Simulation summary

## NiPdSb in F$\bar{4}$3m
GGA-PBEsol results
bulk resistivity at room temperature: 9.8 μΩ·cm

## Zr2PdSi2 in P4/mbm
GGA-PBEsol results
bulk resistivity at room temperature: 61.8 μΩ·cm

## CN$_{2}$Nb$_{2}$V in Amm2
GGA-PBEsol results
bulk resistivity at room temperature: 26.3 μΩ·cm

## GePt$_{2}$Si in Pmn2$_{1}$
GGA-PBEsol results
bulk resistivity at room temperature: 25.9 μΩ·cm

## Ga$_{2}$LaZn in R$\bar{3}$m
GGA-PBEsol results
bulk resistivity at room temperature: 27.4 μΩ·cm

## NbTa$_{3}$W$_{2}$ in Cmm2
GGA-PBEsol results
bulk resistivity at room temperature: 13.5 μΩ·cm

## AlNZr$_{2}$ in R3m
r²SCAN results
bulk resistivity at room temperature: 26.7 μΩ·cm

## HfZrSnC in P63mc
GGA-PBEsol results
bulk resistivity at room temperature: 16.6 μΩ·cm